r²SCAN+rVV10 gives a Zr atom (bonded to 4 N, and to O of the surface) of intact adsorbed Zr(NMe2)4 on OH-terminated amorphous Al₂O₃ (7.2 OH nm⁻²) (coverage 0.45 per nm²) (remark: one small patch, and a learned potential made the glass; the surface is metastable, as it has a lower form; at best metastable, as a reacted form is lower) a length of the shortest zirconium–nitrogen bond of 2.04 angstrom, a longest Zr–N bond length of 2.32 angstrom, a Zr–O bond length to the surface of 2.55 angstrom and a Δz above the uppermost heavy atom of the adsorbate-free surface of 1.2 angstrom.